Calculated properties

According to r²SCAN, TaRhIrAl in I-4m2 has an electric field gradient (EFG) Vzz at iridium nuclei of -8.39 ×10²¹ V/m², an asymmetry parameter of the electric field gradient at Ir of 0.00, an Ir NQCC (absolute value) of 166 MHz and an Ir NQR frequency ν_NQR (highest line) of 82.8 MHz.